Simulation summary

When AgFeCrF7 in Cc is calculated with r2SCAN+rVV10, the formation energy per atom is -2.5 eV/atom. When Na3Sc2F9 in R32 is calculated with r²SCAN, the formation energy per atom is -3.6 eV/atom. We ran r²SCAN on LiCuF6 in Fm-3m (no spin) and found that its formation energy per atom is -1.5 eV/atom. We ran r²SCAN on Tl2CrCl4 in I4/mmm and found that its formation energy per atom is -1.3 eV/atom. When InTaS3I in Pca2_1 is calculated with r2SCAN+rVV10, the formation energy per atom is -0.9 eV/atom. When HgGaCl4 in C2/m is calculated with rev-vdW-DF2, the formation energy per atom is -1.0 eV/atom. When hexagonal GdPdAl is calculated with GGA-PBE, the formation energy per atom is -0.8 eV/atom. When alpha-mercuric iodide in P4_2/nmc is calculated with r2SCAN+D4, the formation energy per atom is -0.3 eV/atom. Experimentally, HgI2 (P42/nmc) has a formation enthalpy of -105.44 kJ/mol (298 K). We ran r2SCAN+rVV10 on ordered Na2.5Li0.5Bi in P-4m2 and found that its formation energy per atom is -0.5 eV/atom. We ran HSE on ZnBe4S5 in R3m and found that its formation energy per atom is -1.1 eV/atom. When ordered PdBr0.4Cl1.6 in C2/m is calculated with r2SCAN+rVV10, the formation energy per atom is -0.6 eV/atom. When ScCoBe in Cmcm is calculated with r²SCAN, the formation energy per atom is -0.2 eV/atom.